Simulation summary

## interstitial hydrogen in amorphous indium gallium zinc oxide (In:Ga:Zn = 1:1:4), simulation cell of 156 atoms, sample ID 5
HISS + transition-state theory with r²SCAN prefactors results
remark: a learned potential made the glass; the activation energy is too high, to judge by measurements
log10 of the defect's diffusivity in cm²/s (charge +1, at 100 °C): -19.9
log10 of the defect's diffusivity in cm²/s (charge +1, at 200 °C): -15.7
log10 of the defect's diffusivity in cm²/s (charge +1, at 300 °C): -13.0
log10 of the defect's diffusivity in cm²/s (charge +1, at 400 °C): -11.1

## interstitial hydrogen in amorphous indium gallium tin oxide (In:Ga:Sn = 4:1:1), mean of the samples
DD-PBE0 + transition-state theory with r²SCAN prefactors results
remark: a learned potential made the glass; the activation energy is too high, to judge by measurements on In-Ga-Zn oxides
log10 of the defect's diffusivity in cm²/s (charge +1, at 100 °C): -19.6
log10 of the defect's diffusivity in cm²/s (charge +1, at 200 °C): -15.8
log10 of the defect's diffusivity in cm²/s (charge +1, at 300 °C): -13.2
log10 of the defect's diffusivity in cm²/s (charge +1, at 400 °C): -11.5

## interstitial H in amorphous Sn-Zn oxide (Sn:Zn = 1:2), 154-atom sample no. 3
HISS + transition-state theory with r²SCAN prefactors results
remark: a learned potential made the glass; the activation energy is too high, to judge by measurements on In-Ga-Zn oxides
log10 of the defect's diffusivity in cm²/s (at 100 °C, Fermi level at the conduction band minimum, with trapping at charge -1): -24.0
log10 of the defect's diffusivity in cm²/s (at 200 °C, Fermi level at the conduction band minimum, with trapping at charge -1): -18.9
log10 of the defect's diffusivity in cm²/s (at 300 °C, Fermi level at the conduction band minimum, with trapping at charge -1): -15.5
log10 of the defect's diffusivity in cm²/s (at 400 °C, Fermi level at the conduction band minimum, with trapping at charge -1): -13.2

## H_i in a-In-Ga-O (In:Ga = 1:1), simulation cell of 180 atoms, sample ID 1
HSE06 + transition-state theory with r²SCAN prefactors results
remark: a learned potential made the glass; the activation energy is too high, to judge by measurements
log10 of the defect's diffusivity in cm²/s (charge +1, at 100 °C): -19.0
log10 of the defect's diffusivity in cm²/s (charge +1, at 200 °C): -15.1
log10 of the defect's diffusivity in cm²/s (charge +1, at 300 °C): -12.8
log10 of the defect's diffusivity in cm²/s (charge +1, at 400 °C): -11.1

## H_i in a-In-Sn-O (In:Sn = 5:1), simulation cell of 155 atoms, sample ID 4
HISS + transition-state theory with r²SCAN prefactors results
remark: a learned potential made the glass; the activation energy is too high, to judge by measurements on In-Ga-Zn oxides
log10 of the defect's diffusivity in cm²/s (charge +1, at 100 °C): -21.6
log10 of the defect's diffusivity in cm²/s (charge +1, at 200 °C): -17.3
log10 of the defect's diffusivity in cm²/s (charge +1, at 300 °C): -14.5
log10 of the defect's diffusivity in cm²/s (charge +1, at 400 °C): -12.5

## interstitial H in amorphous In-Hf oxide (In:Hf = 5:1), 155-atom sample no. 2
HISS + transition-state theory with r²SCAN prefactors results
remark: a learned potential made the glass; the activation energy is too high, to judge by measurements on In-Ga-Zn oxides
log10 of the defect's diffusivity in cm²/s (charge +1, at 100 °C): -18.2
log10 of the defect's diffusivity in cm²/s (charge +1, at 200 °C): -14.5
log10 of the defect's diffusivity in cm²/s (charge +1, at 300 °C): -12.1
log10 of the defect's diffusivity in cm²/s (charge +1, at 400 °C): -10.4

## H_i in a-In-W-O (In:W = 5:1), simulation cell of 165 atoms, sample ID 4
HSE06 + transition-state theory with r²SCAN prefactors results
remark: a learned potential made the glass; the activation energy is too high, to judge by measurements on In-Ga-Zn oxides
log10 of the defect's diffusivity in cm²/s (at 100 °C, Fermi level at the conduction band minimum, with trapping at charge -1): -19.1
log10 of the defect's diffusivity in cm²/s (at 200 °C, Fermi level at the conduction band minimum, with trapping at charge -1): -15.4
log10 of the defect's diffusivity in cm²/s (at 300 °C, Fermi level at the conduction band minimum, with trapping at charge -1): -13.0
log10 of the defect's diffusivity in cm²/s (at 400 °C, Fermi level at the conduction band minimum, with trapping at charge -1): -11.3

## oxygen vacancy (V_O) in amorphous indium gallium zinc oxide with In:Ga:Zn = 5:1:3, simulation cell of 168 atoms, sample ID 2
HSE06 (relaxed in HSE06) + transition-state theory with r²SCAN prefactors results
remark: a learned potential made the glass; not checked against measurements; corrected for the glass's own relaxation
log10 of the defect's diffusivity in cm²/s (charge +2, at 100 °C): -19.1
log10 of the defect's diffusivity in cm²/s (charge +2, at 200 °C): -15.1